{"formula": "rocksalt PbS", "case": "neutral vacant S site, 32-atom host supercell, Pb-rich regime", "xc": "PET-MAD-S 1.6 (machine-learned potential)", "defect formation enthalpy ΔHf [eV]": 1.55}